{"compound": "BeP2O6", "space_group": "C222_1", "method": "r2SCAN+rVV10", "crystallographic density D_x [g/cm^3]": 2.28, "decomposition energy (negative if stable) [meV/atom]": 22, "cohesive energy per atom [eV/atom]": 5.64}
{"compound": "CoSe2Cl2", "space_group": "P2/m", "method": "HSE06+D3", "crystallographic density D_x [g/cm^3]": 4.57}
{"compound": "Cs2NaBP2", "space_group": "C2/m", "method": "r2SCAN meta-GGA", "high-frequency dielectric constant ε_∞ (r2SCAN)": 4.44}
{"compound": "LuYSb2", "space_group": "R-3m", "method": "r2SCAN meta-GGA", "resistivity ρ at 300 K [micro-ohm cm]": 22}